Calculated properties

triclinic Sc₂LaBaTlSe₂S₄ (P1̄) / Boltzmann equation in the hybrid HSE06 / share of the lattice thermal conductivity that is tunnelling between modes in HSE06 at 300 K 33 % / ratio of the best direction's lattice thermal conductivity to the worst's at 300 K by the Boltzmann equation in HSE06 1.74 / lattice thermal conductivity in its worst direction at 300 K by the Boltzmann equation in HSE06 0.61 W/(m K) / mean width of the phonons, as a share of their frequency, in HSE06 at 300 K 4.3 % / mean lattice thermal conductivity at 300 K by the Boltzmann equation in HSE06 0.79 W/(m K)
orthorhombic CuBa₂O₃ (Immm) / Boltzmann equation in the hybrid HSE06 / share of the lattice thermal conductivity that is tunnelling between modes in HSE06 at 300 K 4.00 % / mean width of the phonons, as a share of their frequency, in HSE06 at 300 K 3.3 %
orthorhombic Cu₃Ba₂O₅ (Cmmm) / Boltzmann equation in the hybrid HSE06 / share of the lattice thermal conductivity that is tunnelling between modes in HSE06 at 300 K 8.00 % / mean width of the phonons, as a share of their frequency, in HSE06 at 300 K 2.7 %
monoclinic lanthanum selenite (La₂(SeO₃)₃) (Cc) / Boltzmann equation in the hybrid HSE06 / share of the lattice thermal conductivity that is tunnelling between modes in HSE06 at 300 K 35 % / ratio of the best direction's lattice thermal conductivity to the worst's at 300 K by the Boltzmann equation in HSE06 1.46 / lattice thermal conductivity in its worst direction at 300 K by the Boltzmann equation in HSE06 0.86 W/(m K) / mean width of the phonons, as a share of their frequency, in HSE06 at 300 K 4.3 % / mean lattice thermal conductivity at 300 K by the Boltzmann equation in HSE06 1.09 W/(m K)
tetragonal Cd₂CuTlSb₂Se₂S₄ (I4̄) / Boltzmann equation in the hybrid HSE06 / share of the lattice thermal conductivity that is tunnelling between modes in HSE06 at 300 K 57 % / ratio of the best direction's lattice thermal conductivity to the worst's at 300 K by the Boltzmann equation in HSE06 1.20 / lattice thermal conductivity in its worst direction at 300 K by the Boltzmann equation in HSE06 0.26 W/(m K) / mean width of the phonons, as a share of their frequency, in HSE06 at 300 K 6.3 % / mean lattice thermal conductivity at 300 K by the Boltzmann equation in HSE06 0.27 W/(m K)